Calculated properties

Within PET-OMAD-S (machine-learned potential), xenotime YPO4 is found to have a C44 of 72.22 GPa, a highest Γ-point phonon frequency of the simulation cell of 1028 cm^-1, a Hill-averaged Poisson ratio of 0.301, an aggregate compressional wave velocity V_P of 7.330 km s⁻¹, a polycrystalline shear wave velocity of 3.908 km s⁻¹ and a θ_D from elastic constants of 569.6 K. ScAg2Al (Fm-3m) was studied in DFT-PBEsol, where its C44 equals 59.41 GPa and its Hill-averaged Poisson ratio equals 0.363. TaVN2 (P-6m2) was studied in DFT-PBEsol, where its C44 equals 253.0 GPa, its Hill-averaged Poisson ratio equals 0.208, its aggregate compressional wave velocity V_P equals 7.830 km s⁻¹, its polycrystalline shear wave velocity equals 4.756 km s⁻¹ and its θ_D from elastic constants equals 736.9 K. TiVGe2 (P4/mmm) was studied in MACE-MPA-0 (machine-learned potential), where its C44 equals 20.33 GPa and its Hill-averaged Poisson ratio equals 0.335. Within PET-OMAD-S (machine-learned potential), Ba2AsCl (R-3m) is found to have a C44 of 18.17 GPa, a Hill-averaged Poisson ratio of 0.253, an aggregate compressional wave velocity V_P of 3.242 km s⁻¹, a polycrystalline shear wave velocity of 1.863 km s⁻¹ and a θ_D from elastic constants of 187.6 K. Within DFT-PBEsol, Li2AgAl (F-43m) is found to have a C44 of 52.30 GPa, a Hill-averaged Poisson ratio of 0.268, an aggregate compressional wave velocity V_P of 4.864 km s⁻¹, a polycrystalline shear wave velocity of 2.740 km s⁻¹ and a θ_D from elastic constants of 367.4 K. Within PET-MAD-S 1.6+D3(BJ) (machine-learned potential), ScInGaN3 (P3m1) is found to have a C44 of 102.1 GPa, a Hill-averaged Poisson ratio of 0.288, an aggregate compressional wave velocity V_P of 7.344 km s⁻¹, a polycrystalline shear wave velocity of 4.005 km s⁻¹ and a θ_D from elastic constants of 599.3 K. Within DFT (LDA), LiAu2Al (Fm-3m) is found to have a C44 of 68.95 GPa, a Hill-averaged Poisson ratio of 0.354, an aggregate compressional wave velocity V_P of 3.818 km s⁻¹, a polycrystalline shear wave velocity of 1.813 km s⁻¹ and a θ_D from elastic constants of 248.5 K.